DFT results

## Mg4Zn3 in P6_3/m, (10-11) surface plane, film thickness 7.7 Å
HSE06 results
remark: doubtful: it includes the strain energy of another functional's geometry
specific surface energy: 0.80 J/m2